formula, symmetry, functional, remark, result
"film of trigonal Sb₂Te(0001) on hexagonal TaB₂(0001), coincidence cell 3", -, r²SCAN+rVV10, -, work of separation 2.15 J/m²; shortest distance across 2.67 Å; contact potential -0.858 eV
hexagonal BaAgP(101̄2) on a cubic GaSb(110) substrate, -, r²SCAN+rVV10 with HSE06 band edges, -, valence offset (film less substrate) 0.0416 eV; conduction offset (film less substrate) 0.162 eV
SrFI/PtSe₂ heterobilayer, -, r²SCAN+rVV10 with HSE06 band edges, -, electron barrier from the lower sheet into the upper 2.27 eV
R-3m RbLuO2(0001) on P42/mnm TiO2(110), -, r²SCAN+rVV10, -, work of separation 0.582 J/m²; shortest distance across 3.03 Å; interface dipole -3.78 eV
film of tetragonal Nb₄O₅(100) on cubic ZnS(110), -, r²SCAN+rVV10, this method failed a lab check: work of separation, work of separation 1.62 J/m²
Fm-3m Pt(111) on Fddd InOF(011), -, r²SCAN+rVV10, this method failed a lab check: work of separation, work of separation 1.06 J/m²
film of tetragonal TiAl₃(112) on tetragonal NiSi₃P₄(102), -, r²SCAN+rVV10, -, shortest distance across 2.34 Å; interface dipole -0.766 eV
"rhombohedral RbHoSe₂(101̄4) on a hexagonal MoTe₂(0001) substrate, coincidence cell 2", -, r²SCAN+rVV10 with HSE06 band edges, 4f levels left out, valence offset (film less substrate) -0.0641 eV; conduction offset (film less substrate) 1.29 eV
hexagonal Ti₃ZnB₄, P6̄m2, r2SCAN, -, smallest cell that fits diamond(001) within 2% 101 Å²; strain at the best simple match to diamond(001) 16.5 %
"interface of AlₓGa₁₋ₓP (x = 0.6875) with AlₓGa₁₋ₓP (x = 0.375), (110) orientation, at the in-plane lattice constant of GaP", -, HSE06 + SOC, -, electron barrier from the first layer into the second 0.187 eV; hole barrier from the first layer into the second -0.172 eV; calculated first layer's gap 2.19 eV; calculated second layer's gap 2.21 eV
film of orthorhombic Hf₃AlN(001) on cubic TiC(100), -, r²SCAN+rVV10, -, work of separation 3.30 J/m²; shortest distance across 2.07 Å; contact potential -0.693 eV
"Fm-3m Co2MnSi(110) on Fm-3m KH(100), fit 2", -, r²SCAN+rVV10, this method failed a lab check: work of separation, work of separation 0.768 J/m²
film of tetragonal Sr₄P₂O(001) on tetragonal Rb₂CaH₄(001), -, r²SCAN+rVV10, -, work of separation 0.431 J/m²; shortest distance across 2.49 Å; interface dipole 1.25 eV
film of cubic CdF₂(110) on rhombohedral GeTe(112̄0), -, r²SCAN+rVV10, -, work of separation 0.625 J/m²; shortest distance across 1.87 Å; interface dipole -0.689 eV
IrGe/ZnTe(001) Schottky junction, -, r2SCAN, -, interface energy 1.07 J/m²
Fm-3m Au(111) on Pnma LaAsTe(001), -, r²SCAN+rVV10, this method failed a lab check: work of separation, work of separation 1.31 J/m²